Calculations on one Zr atom on a free-standing octahedral (1T) TiS₂ monolayer missing one S atom from the upper face and a nearest S atom from the lower face (activated state for permeation through the membrane) with r2SCAN+rVV10 (remark: the spin state depends on the k-mesh) yield a Hirshfeld moment of Zr of 0.01 μB and a net spin moment of 4 μB.